Pb7Sn3 (C2/m, monoclinic)
functional: PBEsol
mean distance d_avg of the 12 nearest atoms from the Pb site: 3.452 Å

Pb2CaMoO6 (C2/m)
functional: HSE06
mean distance d_avg of the 12 nearest atoms from the Pb site: 2.936 Å